Simulation summary

According to HSE06 hybrid DFT, an interfacial As dangling bond backed by two Ga and one Al, with H added, in Al$_{2}$O$_{3}$ on As-terminated GaAs(001) (1.0 Å into the GaAs from interface 2, the lower As-terminated (001) face of GaAs against Al2O3) (remark: one site in one model; a lower structure may be missing; this method missed its lab check) has a (+2/0) charge transition level above the VBM of GaAs of 0.18 eV.